First-principles data

At the transition-state theory on HSE06-D3(BJ) on r²SCAN+rVV10 geometries level, one Ne atom on free-standing graphene with a divacancy whose 4 rim atoms each carry one H (remark: not checked against measurements; rough, by a factor of ten or more; no tunnelling) shows a log10 of the rate of crossing the barrier through the sheet in s⁻¹ (per opening, from the gas at 1 bar, 25 °C) of -53.8 and a log10 of the rate of crossing the barrier through the sheet in s⁻¹ (per opening, from the gas at 1 bar, 400 °C) of -20.5.
According to transition-state theory on RPBE-D3(0) on r²SCAN+rVV10 geometries, a single F atom on free-standing graphene with a divacancy whose 4 edge carbons are substituted by O (remark: not checked against measurements; the atom probably desorbs more easily than it passes; rough, by a factor of ten or more; no tunnelling) has a log10 of the rate of crossing the barrier through the sheet in s⁻¹ (from where it lands, 25 °C) of -60.6 and a log10 of the rate of crossing the barrier through the sheet in s⁻¹ (from where it lands, 400 °C) of -19.7.